Simulation summary

- GaS (space group R-3m), -2% uniaxial strain along [11-20]: DFT-LDA E_strain 2.894 meV per atom, stress along the uniaxial loading direction (positive for tension) -2.299 GPa
- CuKCl2 (space group I-42d), (001) biaxial strain, ε = +1.5%: MS1 E_strain 1.355 meV per atom, average in-plane stress (tensile positive) 0.715 GPa
- Li2O (space group P42/mnm), uniaxial strain ε = +1.5% along [100]: PET-MAD-S 1.6 (machine-learned potential) E_strain 0.216 meV per atom, stress along the uniaxial loading direction (positive for tension) 0.489 GPa
- TiSiO4 (space group I-4), +3% biaxial strain in the (001) plane: r²SCAN E_strain 9.957 meV per atom, average in-plane stress (tensile positive) 2.655 GPa
- scheelite-type LuVO4 (space group I41/a), -1.2% biaxial strain in the (110) plane: GGA-PBEsol E_strain 2.228 meV per atom, average in-plane stress (tensile positive) -2.606 GPa
- CoB (space group Pnma), sheared by +4.5% between the [001] and [010] axes: HISS E_strain 12.10 meV per atom, tangential stress 11.80 GPa
- ZnCdMg2O4 (space group P-4m2), (001) biaxial strain, ε = +1%: GGA-PBEsol E_strain 0.529 meV per atom, average in-plane stress (tensile positive) 0.724 GPa
- InBN2 (space group P-4m2), (110) biaxial strain, ε = -1.5%: GGA-PBEsol E_strain 5.314 meV per atom, average in-plane stress (tensile positive) -5.659 GPa